DFT (r2SCAN) predicts that an O atom (bonded to 2 In and 2 Zn; 2.77 Å from the defect) at interstitial H (charge -1; as H on metal; nearest metals Zn at 1.7 Å, In at 1.9 Å, In at 3.0 Å, In at 3.3 Å and Ga at 3.4 Å) in amorphous In-Ga-Zn oxide (In:Ga:Zn = 3:1:1) (remark: such values missed their lab check; a learned potential made the glass; usually not the lowest form at this charge; the sign means little, as η is near 1) has a quadrupole coupling C_Q of ¹⁷O of 1.62 MHz and a field-gradient asymmetry η of 0.99. LAK on r²SCAN geometries gives an O atom (bonded to 4 In; 3.94 Å from the defect) at interstitial H (charge -1; as H on metal; nearest metals In at 1.8 Å, In at 1.9 Å, Ga at 2.8 Å, Ga at 3.2 Å and In at 3.5 Å) in amorphous oxide of In and Ga in the atomic ratio 3:1 (remark: such values missed their lab check; a learned potential made the glass; usually not the lowest form at this charge) a quadrupole coupling C_Q of ¹⁷O of 1.76 MHz. DFT (r2SCAN) gives an O atom (bonded to 3 In; 3.19 Å from the defect) at interstitial H (charge +1; as a hydroxyl; nearest metals In at 2.6 Å, In at 2.6 Å, In at 3.0 Å, In at 3.1 Å and In at 3.2 Å) in amorphous indium gallium zinc oxide with an atomic ratio of In:Ga:Zn = 10:1:1 (remark: such values missed their lab check; a learned potential made the glass; includes a lasting rearrangement of the glass) a quadrupole coupling C_Q of ¹⁷O of -4.12 MHz and a field-gradient asymmetry η of 0.84. HSE06 on r²SCAN geometries predicts that an O atom (bonded to 3 In at 2.10 to 2.17 Å) in amorphous indium gallium zinc oxide with an atomic ratio of In:Ga:Zn = 5:1:6 (defect-free, quenched sample 4) (remark: such values missed their lab check; a learned potential made the glass) has a quadrupole coupling C_Q of ¹⁷O of 3.62 MHz.